r²SCAN run on Sc2Pt2Pd2ZnCd [P-4m2], 1/1 SL finished: density of states within about 0.4 eV of the Fermi level = 0.407 states/eV per atom